Simulation summary

r²SCAN gives CGeLaSiTa₂ (P4mm) a ρ of 9.497 g cm⁻³, a mean NN distance of 2.372 angstrom, an average distance from Si to its 5 nearest neighbors of 2.632 angstrom and an average distance from Ge to its 5 nearest neighbors of 2.706 angstrom.
PBEsol predicts that the (010) surface of Ba2Mg2Ga (C2/c) (11.1 Å film) has a workfunction of 2.99 eV.
PBEsol gives AgPd₂Sn (110) (Fm3̄m) (4.5 Å thin film) a workfunction of 4.57 eV.
HSE06 predicts that the Ni_Cu[0] defect in Al₂CuNiRu₂ (P4mm) (24-atom supercell, referenced to the pure elements) (remark: doubtful: it includes the strain energy of another functional's geometry) has a formation energy of -0.15 eV.